Simulation summary

SiO₂ (amorphous, dried, strained and exposed Si, free OH: 1.4/nm²), C atom (bonded to 2 H, C and S) of intact adsorbed EtSH, coverage = 0.69/nm2 by r2SCAN ΔSCF on r2SCAN+rVV10 geometries (remark: not checked against measurements; one small patch, and a learned potential made the glass; the surface is metastable, as it has a lower form; at best metastable, as a reacted form is lower) -> core-level C 1s binding-energy shift (relative to C bonded to 2 H, C and S in gaseous EtSH) 0.80 eV, initial-state part of the C 1s shift (relative to C bonded to 2 H, C and S in gaseous EtSH) 1.69 eV, final-state (screening) part of the C 1s shift (relative to C bonded to 2 H, C and S in gaseous EtSH) -0.89 eV